Calculated properties

[PBE+D3(BJ)] Li2ZnGe (110) surface (space group F-43m), 8.6 Å film (remark: doubtful): WF = 3.31 eV
[DFT (PBE)] scheelite CaWO4 (001) surface, 11.5 Å film: average nearest-neighbour interatomic distance = 1.908 Å, film thickness (nucleus to nucleus) = 10.56 Å, minimum nearest-neighbour distance = 1.783 Å